Computed values

Formula	Space group	Method	Result
LaNiCu2 intermetallic	P-1, no. 2	r²SCAN	number of electrons in occupied 3d states per Cu atom 9.7; centre of gravity of the occupied Cu 3d states with respect to the Fermi energy -3.07 eV
BaAg2Se2 (barium silver selenide)	C2/c, no. 15	r2SCAN+rVV10	number of electrons in occupied 4d states per Ag atom 9.8; VBM-referenced center of mass of the occupied Ag 4d partial DOS -3.80 eV; number of electrons in occupied 5p states per Ba atom 6.0; VBM-referenced center of mass of the occupied Ba 5p partial DOS -13.00 eV; number of electrons in occupied 4p states per Se atom 5.2; VBM-referenced center of mass of the occupied Se 4p partial DOS -2.43 eV
CaAu3Sn3 intermetallic	P2_1/m, no. 11	r²SCAN	number of electrons in occupied 5d states per Au atom 9.7; centre of gravity of the occupied Au 5d states with respect to the Fermi energy -4.88 eV; number of electrons in occupied 5s states per Sn atom 1.7; centre of gravity of the occupied Sn 5s states with respect to the Fermi energy -6.89 eV; number of electrons in occupied 5p states per Sn atom 2.7; centre of gravity of the occupied Sn 5p states with respect to the Fermi energy -3.21 eV
C6H2BrF3	Pc, no. 7	r2SCAN+rVV10	number of electrons in occupied 2p states per F atom 5.3; VBM-referenced center of mass of the occupied F 2p partial DOS -5.88 eV
NiSbBO5	C2/c, no. 15	r2SCAN+U	number of electrons in occupied 2p states per B atom 1.0; VBM-referenced center of mass of the occupied B 2p partial DOS -5.40 eV; number of electrons in occupied 2p states per O atom 5.0; VBM-referenced center of mass of the occupied O 2p partial DOS -3.09 eV
C11H11NO5	P-1, no. 2	r2SCAN+rVV10	number of electrons in occupied 2p states per C atom 2.7; VBM-referenced center of mass of the occupied C 2p partial DOS -4.27 eV; number of electrons in occupied 1s states per H atom 0.7; VBM-referenced center of mass of the occupied H 1s partial DOS -5.02 eV; number of electrons in occupied 2p states per O atom 4.4; VBM-referenced center of mass of the occupied O 2p partial DOS -3.13 eV
Y2Au2Sn3	Cmcm	r²SCAN	number of electrons in occupied 4d states per Y atom 2.2; centre of gravity of the occupied Y 4d states with respect to the Fermi energy -2.46 eV; number of electrons in occupied 5d states per Au atom 9.6; centre of gravity of the occupied Au 5d states with respect to the Fermi energy -5.02 eV; number of electrons in occupied 5s states per Sn atom 1.5; centre of gravity of the occupied Sn 5s states with respect to the Fermi energy -7.38 eV
Rb4Ce3PrS8 (rubidium cerium praseodymium sulfide)	R-3m, no. 166	r2SCAN+rVV10	number of electrons in occupied 3p states per S atom 4.9; VBM-referenced center of mass of the occupied S 3p partial DOS -3.01 eV
Ca3GaGe3 (calcium gallium germanide)	Imm2, no. 44	r²SCAN	number of electrons in occupied 4p states per Ge atom 3.5; centre of gravity of the occupied Ge 4p states with respect to the Fermi energy -2.85 eV
C17H15BrO4	Pc, no. 7	r2SCAN+rVV10	number of electrons in occupied 4p states per Br atom 5.0; VBM-referenced center of mass of the occupied Br 4p partial DOS -2.54 eV
Y4InSi3 (yttrium indium silicide)	Pmm2, no. 25	r²SCAN	number of electrons in occupied 3p states per Si atom 3.0; centre of gravity of the occupied Si 3p states with respect to the Fermi energy -2.78 eV
C42H18F8O4	P-1, no. 2	r2SCAN+rVV10	number of electrons in occupied 2p states per F atom 5.1; VBM-referenced center of mass of the occupied F 2p partial DOS -7.10 eV
CoIrAsO6	P-31c, no. 163	r2SCAN+U	number of electrons in occupied 3d states per Co atom 7.1; centre of gravity of the occupied Co 3d states with respect to the Fermi energy -3.36 eV; number of electrons in occupied 5d states per Ir atom 6.4; centre of gravity of the occupied Ir 5d states with respect to the Fermi energy -4.28 eV; number of electrons in occupied 4s states per As atom 0.7; centre of gravity of the occupied As 4s states with respect to the Fermi energy -10.30 eV
V5B2As	I4/mcm, no. 140	r²SCAN	number of electrons in occupied 3d states per V atom 4.0; centre of gravity of the occupied V 3d states with respect to the Fermi energy -2.20 eV; number of electrons in occupied 2p states per B atom 2.7; centre of gravity of the occupied B 2p states with respect to the Fermi energy -3.82 eV; number of electrons in occupied 4s states per As atom 1.5; centre of gravity of the occupied As 4s states with respect to the Fermi energy -12.97 eV
HfTi12Sn3 intermetallic	Pmmm, no. 47	r²SCAN	number of electrons in occupied 5d states per Hf atom 3.3; centre of gravity of the occupied Hf 5d states with respect to the Fermi energy -1.20 eV; number of electrons in occupied 3d states per Ti atom 2.9; centre of gravity of the occupied Ti 3d states with respect to the Fermi energy -1.20 eV; number of electrons in occupied 5s states per Sn atom 1.4; centre of gravity of the occupied Sn 5s states with respect to the Fermi energy -8.28 eV
FePdIrO6	P-31c	r2SCAN+U	number of electrons in occupied 2p states per O atom 4.9; centre of gravity of the occupied O 2p states with respect to the Fermi energy -4.10 eV